## homoepitaxial Ru adatom at the A step of Ru(0001) (square microfacet, Mn in every third edge site)
r2SCAN+rVV10 results
remark: this method missed its lab check on barriers; the program warned about an electronic state; the added element's arrangement is assumed
descent saddle-point energy for the exchange mechanism, relative to the upper-edge adsorption site: 0.433 eV
Schwoebel barrier for exchange at the step edge (descent saddle less terrace saddle): 0.115 eV